With r²SCAN, we obtain for KDy₂NiO₅ (C2/m) a formation energy from the elements of -2.74 eV per atom.
With r2SCAN+rVV10, we obtain for Mn₂MoO₆ (P4₂/mnm) a formation energy from the elements of -2.13 eV per atom.
With r²SCAN, we obtain for Sc₄HgF₂ (P3̄m1) a formation energy from the elements of -1.62 eV per atom.
With r²SCAN, we obtain for K₄CaAs₂ (P4̄m2) a formation energy from the elements of -0.49 eV per atom.
Calculations on TlAl₂AsO₆ (P312) with r2SCAN+rVV10 yield a formation energy from the elements of -2.26 eV per atom.
Calculations on ZrTa₄W₃C₈ (R3̄m) with r²SCAN yield a formation energy from the elements of -0.38 eV per atom.
Calculations on Ca₂Cu₂O₅ (Cmcm) with r²SCAN yield a formation energy from the elements of -1.78 eV per atom.
With r2SCAN+rVV10, we obtain for Cs₂RbCuO₂ (P4₂/mnm) a formation energy from the elements of -1.17 eV per atom.
Calculations on LuFe₄Hf₃O₁₂ (Cmcm) with r2SCAN+U yield a formation energy from the elements of -2.84 eV per atom.
Calculations on RbBiF₆ (R3̄) with r2SCAN+rVV10 yield a formation energy from the elements of -2.44 eV per atom.
With HSE, we obtain for CsFeO₂ (Ima2) a formation energy from the elements of -1.74 eV per atom.
Calculations on GaTaO4 (Pnc2) with r2SCANh yield a formation energy from the elements of -2.68 eV per atom.
With r²SCAN, we obtain for CrBe₃ (Pm3̄m) a formation energy from the elements of -0.07 eV per atom.
Calculations on CsRu2O5F (Imma) with r²SCAN yield a formation energy from the elements of -1.41 eV per atom.
With r²SCAN, we obtain for GdMg2Rh5B2 (Cmmm) a formation energy from the elements of -0.68 eV per atom.
Calculations on Au₂O (Fd3̄m) (without spin polarization) with GGA-PBE yield a formation energy from the elements of 0.23 eV per atom.
Calculations on RbAgPd₂F₆ (Pmn2₁) with r²SCAN yield a formation energy from the elements of -1.71 eV per atom.
Calculations on LaRh2Pb2 (P4/nmm) with r²SCAN yield a formation energy from the elements of -0.49 eV per atom.
Calculations on Na₂Ca₂ThO₅ (C2/m) with r²SCAN yield a formation energy from the elements of -2.97 eV per atom.
With r²SCAN, we obtain for Rb3Au7 (Cmmm) a formation energy from the elements of -0.31 eV per atom.
Calculations on RbTaF6 (P6322) with GGA-PBE yield a formation energy from the elements of -3.28 eV per atom.
Calculations on MgBe₂H₆ (F222) with r²SCAN yield a formation energy from the elements of -0.10 eV per atom.
With r²SCAN, we obtain for GdHfF₇ (P2₁) a formation energy from the elements of -4.21 eV per atom.
Calculations on CrAsO₄ (I4₁md) with PBE0 yield a formation energy from the elements of -1.69 eV per atom. As measured, CrAsO4 (phase not stated) has a formation enthalpy of -1062.1 kJ/mol, or -1.8347 eV/atom (298.15 K).
With GGA-PBEsol, we obtain for Mg₂NiSi (P6₃/mmc) a formation energy from the elements of -0.20 eV per atom.
With r2SCANh, we obtain for SiH₂S₃ (Cmc2₁) a formation energy from the elements of -0.46 eV per atom.
Calculations on Cu₂S (Pn3̄m) with r²SCAN yield a formation energy from the elements of -0.12 eV per atom. In the lab, Cu2S (P21/c) shows a formation enthalpy of -19 kcal/mol (crystalline, from alpha sulfur).
With r2SCAN+rVV10, we obtain for RbBe₃H₇ (P1) a formation energy from the elements of -0.17 eV per atom.
Calculations on NaZnAs (P-6m2) with HSE yield a formation energy from the elements of -0.46 eV per atom.
Calculations on YCuP₂ (P4/nmm) with GGA-PBE yield a formation energy from the elements of -0.90 eV per atom.
Calculations on La₂(CO₃)₃ (Amm2) with GGA-PBE yield a formation energy from the elements of -2.27 eV per atom. When La2(CO3)3 (phase not stated) is measured, the formation enthalpy is -750.9 kcal/mol (298 K).
Calculations on MgCl₂·H₂O (P2₁) with r²SCAN yield a formation energy from the elements of -1.64 eV per atom. In experiments on MgCl2(H2O)1 (Pnma), the formation enthalpy is -231.03 kcal/mol, or -1.6697 eV/atom (298 K).